First-principles data

According to DFT-PBEsol, a single Al adatom at an A step (with a square microfacet) of Ru(0001) has a distance to the nearest Ru atom at the step's foot of 2.52 Å, a Bader partial charge at the base of the step of 1.21 e and a magnitude of the Hirshfeld-partitioned spin moment at the step foot of 0.00 μB.